According to HSE06 on r2SCAN geometries, an O atom (bonded to 2 In, 1 Ga and 1 Zn; 3.19 Å from the defect) at an O vacancy holding one H (charge +1; as H on metal; the missing O was bonded to 1 In, 1 Ga and 2 Zn; nearest metals In at 1.9 Å, Zn at 2.0 Å, Zn at 2.1 Å, Ga at 2.2 Å and Ga at 3.6 Å) in a-In–Ga–Zn–O with cation ratio In:Ga:Zn = 2:1:1 (remark: such values missed their lab check; a learned potential made the glass; the sign means little, as η is near 1) has a C_Q (e²qQ/h) of ¹⁷O of 1.29 MHz.